Simulation summary

rev-vdW-DF2 run on the reaction SiHBr3* → SiHBr2* + Br* on Si-terminated hexagonal MoSi2(10-11) (remark: the saddle is mainly another motion than the bond's breaking; further bonds break past the saddle) finished: TS Si···Br distance (bond cleavage) = 2.25 Å, imaginary frequency of the transition state (magnitude, rigid slab) = 127 cm⁻¹, q_Bader(ads) at the TS = -0.12 e, zero-point energy contribution to the forward activation barrier = -0.06 eV
HSE06 (relaxed in HSE06) run on interstitial O in amorphous In-Ga-Zn oxide (In:Ga:Zn = 1:1:4), at a site where it rests at charge 0 as a peroxide ion, with O bonded to Zn at 2.00 Å, In at 2.23 Å, and O bonded to Zn at 1.97 Å, Zn at 1.98 Å (remark: a learned potential made the glass; not checked against measurements, and a related check on crystals missed; one site in one model; includes a lasting rearrangement of the glass) finished: trap level Et − Ev (0/-2) = 1.41 eV
r²SCAN with HSE06 band edges + a polaron self-interaction correction run on ferroelectric LiNbO3 (R3c, No. 161), Zn_i center (remark: a lower state may be missing; the guest may have taken a host atom's site) finished: zero-phonon energy for hole capture at a centre of charge +1 = 4.42 eV, reorganisation energy λ for hole capture by a centre of charge +1 = 0.59 eV, mean energy of the phonons coupled to hole capture by a centre of charge +1 = 79 meV, lower bound on the HR factor for hole capture at charge +1 = 7.4, classical hole capture barrier from the configuration coordinate diagram (initial charge +1) = 6.23 eV, emission FWHM at 300 K for hole capture in charge state +1 = 0.53 eV
r2SCAN run on one Rh interstitial in FSG (SiOF) with 7% F, defect charge -1, energetically preferred site of each cell, arithmetic mean over cells (remark: this method missed its lab check; the glass is a bond-switching model) finished: minimum interatomic distance to Rh = 2.02 Å
ωB97M-V//r²SCAN+rVV10 run on amorphous Al2O3 with 7.2 OH per nm², inhibitor layer of 1,2,4-triazole (bound by triazole + OH* → C2H2N3* + H2O), 1.11 nm² cell (remark: r2SCAN+rVV10 missed its lab check on layers' densities and losses; another form might fill its gaps; one patch of a glass that a learned potential made; sensitive to the site; some protons have moved; the slab has a lower form) finished: differential reaction energy per molecule between coverages of 1.8 and 2.7 nm⁻² = -0.38 eV, differential reaction energy per molecule between coverages of 2.7 and 3.6 nm⁻² = 0.10 eV
PBEsol on r²SCAN geometries run on TiN (Fm-3m, No. 225), vacancy-mediated Au diffusion, substitutional on the N site, paired with V_N (remark: not checked against measurements; activation energies built on it missed their lab check) finished: migration barrier in all three dimensions = 3.49 eV, peak energy of the highest impurity–vacancy exchange step, measured from the most strongly bound impurity–vacancy pair = 2.27 eV
PBEsol on rescaled r²SCAN geometries run on one additional N atom incorporated in an amorphous W2N matrix, in one cell, at the most stable site, with nearby atoms W 2.09, W 2.09, W 2.09, W 2.14, W 2.19 Å away, without zero-point energy (remark: not checked against measurements; the glass itself settled at a site, which makes this unsure; a learned potential made the glass) finished: ΔE_sol per atom from N2(g) at the lowest-energy site = -1.59 eV
ωB97X-D3(BJ) run on gaseous BBr2I, name: dibromoiodoborane finished: harmonic wavenumber of normal mode 1 of 6 in order of increasing frequency = 128 cm⁻¹, harmonic wavenumber of normal mode 2 of 6 in order of increasing frequency = 140 cm⁻¹, harmonic wavenumber of normal mode 3 of 6 in order of increasing frequency = 260 cm⁻¹, harmonic wavenumber of normal mode 4 of 6 in order of increasing frequency = 366 cm⁻¹, harmonic wavenumber of normal mode 5 of 6 in order of increasing frequency = 808 cm⁻¹, harmonic wavenumber of normal mode 6 of 6 in order of increasing frequency = 855 cm⁻¹
PBEsol ΔSCF on r²SCAN+rVV10 geometries run on pristine am-InGaZnO4 surface, Si atom (bonded to 3 Cl, and to O of the surface) of intact adsorbed SiHCl3, areal coverage of 0.86 per square nanometer (remark: its lab check passed, but had no case like this; one small patch, and a learned potential made the glass; partly dissociated, with a bond stretched by over 18%; at best metastable, as a reacted form is lower) finished: Si 2p3/2 core-electron binding energy (CEBE) from the adsorbate-free substrate's vacuum level on a scale anchored to one measured line = 108.96 eV
r2SCAN run on Σ79 (11 1 6)[11-2] symmetric tilt grain boundary in bcc Ta (remark: not checked against measurements) finished: work of separation from the relaxed surface energies of the pristine crystal = 3.97 J/m², perfect-crystal cleavage energy for the planes of the boundary = 5.56 J/m²
r²SCAN+rVV10 run on BMe3 adsorbed on bare RuAl(110), undissociated, 1.00 molecules/nm² finished: net atoms-in-molecules (Bader) charge on the adsorbate = -0.46 e, adsorbate-induced work function change = -0.54 eV
HISS run on a Si vacancy near the interface of SiO2 on the polar faces of 4H-SiC, 3.2 Å into the 4H-SiC from interface 1, the Si face, (0001), of 4H-SiC against SiO2, at a site bonded to 4 C (remark: one site in one model; a metastable level in HSE06; the defect moves or rebonds away from this site; the same calculation in HSE06 missed its lab check) finished: Et − Ev (+1/0), 4H-SiC = 2.73 eV, Et − Ev (0/-1), 4H-SiC = 1.29 eV
HSE06 run on FeSi-type RuSi (P213, No. 198), As_Si center (remark: an unsure finite-size correction; spin-orbit coupling matters here, and is left out; a less sure level; this method missed its lab check) finished: trap level Et − Ev (+1/0) = 0.50 eV, trap depth Ec − Et (+1/0) = 0.25 eV
HSE06 run on wurtzite GaN (P63mc), Mn on Ga's site, net spin 2 μB at charge +2 and 3 μB at charge +1 finished: total mass-weighted distortion ΔQ (+2/+1) = 1.35 amu^½ Å, largest single-atom relaxation between charge states +2 and +1 = 0.15 Å
rev-vdW-DF2 run on reaction chain-C6* → CCCC* + C2* on Si-terminated tetragonal WSi2(112), chain-C6: a chain of bare carbon atoms (remark: not checked against measurements) finished: ΔE of reaction with adsorbates at infinite separation = 1.28 eV
r2SCAN run on Bi-doped 3C-SiC (F-43m, 7.6×10²⁰ cm⁻³, 1.56% of C sites substituted), periodic dopants in charge state q = 0, undoped lattice parameters from r2SCAN, w/o SOC (remark: not checked against measurements) finished: doping-induced shift of the lowest level of the split conduction band edge = -0.378 eV, spectral weight (split conduction band edge, lowest level) = 31 %, doping-induced shift of the second-lowest level of the split conduction band edge = 0.056 eV, spectral weight carried by the second-lowest level arising from the conduction-band-edge splitting = 65 %
RPBE + Boltzmann transport with electron-phonon scattering run on fluorite-type LaH2 (Fm-3m, No. 225) (remark: the same calculation in r2SCAN missed its lab check) finished: intrinsic (phonon-limited) resistivity ρ at 295 K = 19.5 μΩ cm, electron mean free path λ at 295 K, from the ρλ product and the phonon-limited resistivity = 9.00 nm
HSE06 run on sinoite (Si2N2O), (C_N + V_O) complex, charge 0, spin 1/2, about C1 symmetry, nucleus: Si with 1 O at 1.63 Å, 2 N at 1.72 to 1.73 Å and 1 C at 1.81 Å, 1.81 Å from the atom with the most spin finished: spin density integrated over the atom's Voronoi cell = 0.018 electrons, Ns↑ − Ns↓ in the atom's PAW sphere = -0.004 electrons, site-projected net spin of p character (PAW sphere) = -0.005 electrons, Nd↑ − Nd↓ in the atom's PAW sphere = 0.009 electrons
scalar-relativistic r²SCAN run on isolated neutral O–Pt diatomic system, energetically most favorable electronic state identified finished: HOMO energy at 0.2 Å = -6.38 eV, HOMO energy at 0.25 Å = -6.34 eV, HOMO energy at 0.3 Å = -5.80 eV, HOMO energy at 0.35 Å = -5.34 eV, HOMO energy at 0.4 Å = -5.16 eV, HOMO energy at 0.45 Å = -4.91 eV
B2GP-PLYP-D3(BJ)//ωB97X-D3(BJ) run on dissociative ionization of gaseous BH2(NCO) to BH2⁺ + NCO + 2e⁻ by electron impact (remark: not checked against measurements) finished: thermochemical threshold at 0 K = 14.16 eV
CCSD(T)//ωB97X-D3(BJ) run on gaseous GaH3(NH3), name: amminetrihydridogallium (remark: not checked against measurements; the ion is at best metastable; a dipole-bound anion wouldn't show in this basis) finished: adiabatic electron affinity (anion is a weakly bound complex of fragments) = -0.32 eV
HSE06 run on alpha-quartz SiO2, Se_O center, charge +1, spin 1/2, about C1 symmetry, nucleus: O with 2 Si at 1.60 to 1.63 Å, 2.96 Å from the atom with the most spin finished: site-projected net spin of p character (PAW sphere) = 0.018 electrons
HSE06 run on 4H-SiC (P63mc), interstitial N next to interstitial N, 4H polytype, charge -1, spin 1/2, about C1 symmetry, nucleus: C with 2 N at 1.38 to 1.40 Å and 2 Si at 1.84 to 1.86 Å, 1.38 Å from the atom with the most spin (remark: this charge is never the stable one) finished: smallest-magnitude principal value of the ¹³C hyperfine tensor = 2.64 MHz, intermediate-magnitude principal value of the ¹³C hyperfine tensor = -22.5 MHz, largest-magnitude principal value of the ¹³C hyperfine tensor = -26.0 MHz, part of the ¹³C hyperfine constant a_iso due to core-electron spin polarization = -7.97 MHz
PBEsol run on Pt (Fm-3m), adsorbed atomic O on the (111) surface, unreconstructed, with the B step (close-packed, with a triangular microfacet), on the vicinal (332) surface with terraces 12.8 Å wide, one O per 8.3 Å of step, with O in the terrace's middle, in an hcp hollow, bonded to 3 Pt of the terrace (remark: not checked against measurements; on a coarse k-mesh; may be a saddle) finished: energy relative to the most stable mid-terrace site = 0.37 eV
r2SCAN run on O-deficient, In-doped monoclinic HfO2 (P21/c), 12.5% of cation sites holding In and 3.12% of O sites empty for charge neutrality, 0 GPa, Hf28In4O62 quasirandom supercell, single configuration (remark: not checked against measurements) finished: smallest of the three pseudocubic lattice parameters = 5.146 Å, intermediate pseudo-cubic cell parameter = 5.172 Å, longest pseudocubic axis = 5.315 Å
LDA run on Al0.67Sc0.33N:Be (rock salt, 18.8 cation% Be, 6.25% of N sites vacant for charge compensation), 0 GPa, Al23Sc16Be9N45 quasirandom supercell, single configuration (remark: the same calculation in r2SCAN+rVV10 missed its lab check) finished: energy relative to the wurtzite phase = 0.2 meV per formula unit
r²SCAN+rVV10 run on bare (0001) β-Si3N4, C atom (in CH3O; bonded to 3 H and O) of reacted MeOH (split into CH3O (on Si) and H (on N)), areal coverage of 0.67 per square nanometer (remark: the surface is metastable, as it has a lower form; other products may be lower) finished: C–H bond length = 1.09 Å, C–O bond length = 1.42 Å, vertical distance above the highest heavy atom of the adsorbate-free surface = 2.0 Å
RPBE on r²SCAN+rVV10 geometries run on one Cs atom on free-standing monolayer 1H-MoSe2 with one Se vacancy in the upper face (remark: the same calculation in r2SCAN+rVV10 missed its lab check) finished: binding energy at the global-minimum site with respect to the free atom, positive if bound = 2.06 eV, transition-state energy for penetration relative to the free atom = 7.58 eV, energy at the most stable site relative to an adatom on the pristine sheet = -1.06 eV, energy relative to an adatom on the pristine sheet at the transition state for passing through = 8.59 eV
LAK on r²SCAN geometries run on amorphous In-Zn-O with In:Zn = 1:1, Zn atom (bonded to 4 O at 1.97 to 2.05 Å), quenched structure 4, no defects (remark: such values missed their lab check; a learned potential made the glass; the sign means little, as η is near 1) finished: ⁶⁷Zn NQCC (C_Q) = 13.1 MHz
LAK run on interstitial N in a stack of amorphous SiO2 between TaN(001) electrodes with 4.0 more O per nm², 2.0 Å from the electrode's outer plane at interface 1, 8.0×10¹³ per cm² (remark: one site in one model; includes a wider rearrangement of the stack; another form of the defect shifts it differently; only its sign was checked against measurements) finished: Δφbn (positive if EWF rises) = 0.34 eV
DD-r²SCAN run on monoclinic HfO2 (P21/c, No. 14), C_O center, O site type: 3 × Hf at mean 2.08 Å, spin polarization 1 μB at q = +1 and 0 μB at q = 0, metastable minimum used for q = 0 (remark: it has rearranged away from the named sites; one charge is never the lowest (negative U); the host also self-traps holes; such values missed their lab check) finished: classical (Franck-Condon) emission energy for radiative hole capture at charge 0 = 2.44 eV, vertical hole photoionization energy of the defect in charge state +1 = 5.35 eV
ωB97M(2)//PBE0-D3(BJ) run on gas-phase reaction SiH3Me + NH3 → SiH2Me(NH2) + H2 (remark: not checked against measurements; the barrier from the reactants' complex may be much higher) finished: single-step enthalpy barrier at 298 K from separated reactants = 175.3 kJ mol⁻¹